Simulation summary

We ran r²SCAN+rVV10 with HSE06 band edges on the point defect V(Mg) in BaMg2P2 (barium magnesium phosphide) in P-3m1, trigonal and found that its transition level above valence band (-1/-2) is 0.76 eV and its transition level below conduction band (-1/-2) is 1.02 eV.
When the point defect N(Se) in Cu3Ga3Se2Te4 in C2, monoclinic (Wyckoff position 4c at (0.16, 0.75, 0.66)) is calculated with HSE, the transition level above valence band (0/-1) is 0.03 eV and the transition level below conduction band (0/-1) is 1.28 eV.